Simulation summary

We ran DFT-LDA on cubic WCo2Al (Fm-3m, cubic) (AFM stacking of FM (111) layers) and found that its N(E) within ~0.4 eV of E_F is 1.292 states/eV per atom and its highest spin magnetic moment among all atomic sites is 0.000 Bohr magnetons.
When rhombohedral ordered In0.2Ga0.4Al0.4P (R3m, rhombohedral) (under biaxial strain of -3% in the (11-20) plane) is calculated with DFT (PBE), the effective mass of electrons is 0.38 m₀.